First-principles data

[AM05] C4CaMg (Cmmm, orthorhombic) (remark: doubtful: it includes the strain energy of another functional's geometry): energy of mixing from MgC2 and CaC2 in the P42/mnm structure = 7.150 meV/atom